Calculated properties

Calculations on the reaction HCOOH → O2CH* + H* (by O-H scission) on Ru(0001) (clean surface) (cell footprint 1.01 nm²) with RPBE//r2SCAN+rVV10 (remark: not checked against measurements) yield a reaction energy (from the separated reactants to the adsorbed products) of -0.92 eV.